First-principles data

Compound; Case; Method; Remark; Energy of the initial state relative to the neutral dangling bond alone, H2 in the gas and a hole at the valence edge of Si [eV]
threefold-coordinated Si atom bonded to two Si and one O, close to the SiO2/Si(001) interface; 1.2 Å into the Si from interface 1, total charge +1, reaction: Si-H + H on an anion → bare Si + H2; HISS; "one path at one site in one model; the reactants have a lower arrangement; the same calculation in HSE06 missed its lab check"; -0.91